First-principles data

Neutral palladium on the zinc site (PdZn) (next to 4 Pd and 4 Zn) in TiPdZn2 [F-43m] (32-atom cell, from the pure elements) was studied in LDA (remark: doubtful: it includes the strain energy of another functional's geometry), where its formation energy equals -0.07 eV. A (10-10)-oriented surface of Ba2PdAu6Si [R-3m] (7.6 Å film) was studied in r2SCAN, where its work function equals 4.03 eV. Within vdW-DF2, a (1 1 0)-oriented surface of Ti8Zn [I4/mmm] (12.2 Å film) is found to have a density of states within about 0.2 eV of the Fermi level of 1.886 states/eV per atom. Within PBEsol, Heusler HfCo2Sn is found to have a lattice constant a of 6.172 Å. In the lab, HfCo2Sn (Fm-3m) shows a = 6.201 Å (AlCu2Mn type, powder). Within HSE06, a thin (100)-oriented layer of WPd3 (about 9 Å thick ({0001} on the underlying hexagonal axes)) is found to have a calculated band gap of 0.00 eV. HfTa5Ir10 [P2/m] was studied in SevenNet-0 (machine-learned potential), where its bulk modulus equals 282 GPa. A neutral Hf interstitial in Hf3Fe2In [P4/mmm] (24-atom cell) was studied in AM05, where its density of states within about 0.4 eV of the Fermi level equals 0.741 states/eV per atom. A neutral yttrium vacancy (VY) in YZnIn6 [P4/mmm] (32-atom cell) was studied in OFR2, where its density of states within about 0.4 eV of the Fermi level equals 0.486 states/eV per atom. Within r2SCAN, a neutral germanium vacancy (VGe) in GeSi2C2Sn [P63mc] (36-atom cell) is found to have a density of states within about 0.4 eV of the Fermi level of 0.119 states/eV per atom. GeSiC [Cm] was studied in PBEsol, where its calculated band gap equals 0.00 eV. Fe5Al6 [Immm] was studied in r2SCAN (remark: doubtful: it includes the strain energy of another functional's geometry), where its formation energy equals -0.16 eV per atom. Within r2SCAN, Al2PSb [Pmn21] is found to have a formation energy of -0.42 eV per atom.